Computed values

PBEsol predicts that tetragonal LaNi<sub>2</sub>Si<sub>2</sub> in I4/mmm, #139 (r²SCAN geometry) has a (ρ₀λ)_a, constant mean free path of 12.0 ×10⁻¹⁶ Ω m², a ρ₀λ product along c (constant mean free path approximation) of 9.89 ×10⁻¹⁶ Ω m² and a ratio λ/⟨σ⟩ of mean free path to direction-averaged conductivity (constant λ) of 11.2 ×10⁻¹⁶ Ω m².
LAK predicts that RbTe6 in C2/c (r2SCAN structure, axes b < a < c) (remark: without dispersion, so weakly bound layers or chains may lie too far apart) has a ratio λ/⟨σ⟩ of mean free path to direction-averaged conductivity (constant λ) of 40.7 ×10⁻¹⁶ Ω m².
HSE06 predicts that trigonal SrAl<sub>2</sub>Si<sub>2</sub> in P-3m1, #164 (r²SCAN geometry) (remark: its Fermi surface is small, so slight doping could change this greatly) has a (ρ₀λ)_a, constant mean free path of 308 ×10⁻¹⁶ Ω m², a ρ₀λ product along c (constant mean free path approximation) of 853 ×10⁻¹⁶ Ω m² and a ratio λ/⟨σ⟩ of mean free path to direction-averaged conductivity (constant λ) of 391 ×10⁻¹⁶ Ω m².
r2SCAN with spin–orbit coupling gives tetragonal Mg<sub>2</sub>TiIr<sub>5</sub>B<sub>2</sub> in P4/mbm, #127 (r²SCAN geometry) a (ρ₀λ)_a, constant mean free path of 42.0 ×10⁻¹⁶ Ω m², a ρ₀λ product along c (constant mean free path approximation) of 15.2 ×10⁻¹⁶ Ω m² and a ratio λ/⟨σ⟩ of mean free path to direction-averaged conductivity (constant λ) of 26.4 ×10⁻¹⁶ Ω m².
r2SCAN with spin–orbit coupling predicts that rutile-type iridium oxide (r²SCAN geometry) has a (ρ₀λ)_a, constant mean free path of 13.2 ×10⁻¹⁶ Ω m², a ρ₀λ product along c (constant mean free path approximation) of 17.9 ×10⁻¹⁶ Ω m² and a ratio λ/⟨σ⟩ of mean free path to direction-averaged conductivity (constant λ) of 14.5 ×10⁻¹⁶ Ω m².
LAK predicts that rhombohedral Sn<sub>4</sub>As<sub>3</sub> in R-3m, #166 (r²SCAN geometry) (remark: without dispersion, so weakly bound layers or chains may lie too far apart) has a (ρ₀λ)_a, constant mean free path of 17.2 ×10⁻¹⁶ Ω m², a ρ₀λ product along c (constant mean free path approximation) of 31.2 ×10⁻¹⁶ Ω m² and a ratio λ/⟨σ⟩ of mean free path to direction-averaged conductivity (constant λ) of 20.2 ×10⁻¹⁶ Ω m².
PBEsol predicts that rhombohedral Ni<sub>2</sub>AuSn<sub>4</sub> in R-3m, #166 (r²SCAN geometry) has a (ρ₀λ)_a, constant mean free path of 10.3 ×10⁻¹⁶ Ω m², a ρ₀λ product along c (constant mean free path approximation) of 21.8 ×10⁻¹⁶ Ω m² and a ratio λ/⟨σ⟩ of mean free path to direction-averaged conductivity (constant λ) of 12.5 ×10⁻¹⁶ Ω m².
r2SCAN with spin–orbit coupling predicts that WNiP2 in P63/mmc (r2SCAN structure) has a (ρ₀λ)_a, constant mean free path of 21.9 ×10⁻¹⁶ Ω m², a ρ₀λ product along c (constant mean free path approximation) of 21.9 ×10⁻¹⁶ Ω m² and a ratio λ/⟨σ⟩ of mean free path to direction-averaged conductivity (constant λ) of 21.9 ×10⁻¹⁶ Ω m².
r2SCAN with spin–orbit coupling gives hexagonal YNiAl in P-62m, #189 (r²SCAN geometry) a (ρ₀λ)_a, constant mean free path of 17.9 ×10⁻¹⁶ Ω m², a ρ₀λ product along c (constant mean free path approximation) of 7.73 ×10⁻¹⁶ Ω m² and a ratio λ/⟨σ⟩ of mean free path to direction-averaged conductivity (constant λ) of 12.4 ×10⁻¹⁶ Ω m².
HSE06 gives tetragonal Li<sub>4</sub>RhH<sub>5</sub> in I4/mmm, #139 (r²SCAN geometry) a (ρ₀λ)_a, constant mean free path of 21.4 ×10⁻¹⁶ Ω m², a ρ₀λ product along c (constant mean free path approximation) of 16.5 ×10⁻¹⁶ Ω m² and a ratio λ/⟨σ⟩ of mean free path to direction-averaged conductivity (constant λ) of 19.5 ×10⁻¹⁶ Ω m².
LAK gives hexagonal Ta<sub>2</sub>V<sub>3</sub>Si in P6<sub>3</sub>/mmc, #194 (r²SCAN geometry) a (ρ₀λ)_a, constant mean free path of 15.6 ×10⁻¹⁶ Ω m², a ρ₀λ product along c (constant mean free path approximation) of 9.23 ×10⁻¹⁶ Ω m² and a ratio λ/⟨σ⟩ of mean free path to direction-averaged conductivity (constant λ) of 12.7 ×10⁻¹⁶ Ω m².
r2SCAN with spin–orbit coupling predicts that orthorhombic Sr<sub>2</sub>Pd<sub>2</sub>Al in Fdd2, #43 (r²SCAN meta-GGA geometry, axes labelled b, a, c from longest to shortest) has a (ρ₀λ)_a, constant mean free path of 35.2 ×10⁻¹⁶ Ω m², a ρλ along the b axis at constant λ of 21.6 ×10⁻¹⁶ Ω m², a ρ₀λ product along c (constant mean free path approximation) of 41.2 ×10⁻¹⁶ Ω m² and a ratio λ/⟨σ⟩ of mean free path to direction-averaged conductivity (constant λ) of 30.3 ×10⁻¹⁶ Ω m².
r²SCAN predicts that cubic Cd<sub>3</sub>In in Pm-3m, #221 (remark: not checked against measurements; the lattice has imaginary phonons at 295 K in one or more functionals) has a resistivity–mean free path product, constant-λ approximation of 8.59 ×10⁻¹⁶ Ω m².
LAK predicts that antiperovskite Sc<sub>3</sub>InC (r²SCAN geometry) (remark: its Fermi surface is small, so slight doping could change this greatly) has a resistivity–mean free path product, constant-λ approximation of 184 ×10⁻¹⁶ Ω m².
r2SCAN with spin–orbit coupling gives YCoC2 in Amm2 (r2SCAN structure, axes a < b < c) a (ρ₀λ)_a, constant mean free path of 21.6 ×10⁻¹⁶ Ω m², a ρλ along the b axis at constant λ of 32.9 ×10⁻¹⁶ Ω m², a ρ₀λ product along c (constant mean free path approximation) of 33.9 ×10⁻¹⁶ Ω m² and a ratio λ/⟨σ⟩ of mean free path to direction-averaged conductivity (constant λ) of 28.2 ×10⁻¹⁶ Ω m².
LAK gives cubic BaPtAs (r²SCAN geometry) (remark: without dispersion, so weakly bound layers or chains may lie too far apart) a resistivity–mean free path product, constant-λ approximation of 67.5 ×10⁻¹⁶ Ω m².